Simulation summary

Task: estimate the HSE06 result for N on O's site in amorphous InGaZnO4 of low density (5.53 g/cm³) (at an O site originally bonded to Ga at 1.81 Å, Ga at 1.90 Å, In at 2.14 Å) (remark: a learned potential made the glass; not checked against measurements, and a related check on crystals missed; a single hole may be bound too weakly; one site in one model).
Answer: (0/+) CTL below the CBM 1.34 eV, (-/0) CTL below the CBM 0.57 eV, (0/+) CTL above the VBM 1.19 eV and (-/0) CTL above the VBM 1.96 eV